Calculated properties

With HSE, we obtain for a Ge•(Si₂Ge) dangling bond near the relaxed Si0.25Ge0.75(001)/SiO2 boundary (0.9 Å into the Si0.25Ge0.75 from interface 1, total charge +1, reaction: Ge-H + H on an anion → bare Ge + H2) (remark: one path at one site in one model; this method missed its lab check) an energy of the transition state relative to the neutral dangling bond alone, H2 in the gas and a hole at the valence edge of Si0.25Ge0.75 of 0.85 eV and an energy of the final state relative to the neutral dangling bond alone, H2 in the gas and a hole at the valence edge of Si0.25Ge0.75 of 0.38 eV.